Simulation summary

Formula  Space group  Case  Functional  ρph(300 K) in the ab plane [μΩ·cm]  c-axis electron-phonon resistivity at 300 K [μΩ·cm]  λep  Mean free path of electrons at 300 K [nm]  experiment
AgCd  #123  -  DFT-PBEsol  3.685  3.808  0.257  24.66  AgCd (Pm-3m): resistivity 6.6 μΩ cm (298 K)
Ag3Zn  I4/mmm  -  DFT-PBEsol  3.865  3.978  0.264  21.71  -
YLuH4  P4/nmm  2 + 2 superlattice  DFT (r2SCAN)  15.34  15.51  0.319  9.649  -
GaP3  #166  -  DFT-PBEsol  66.71  74.80  0.433  5.889  -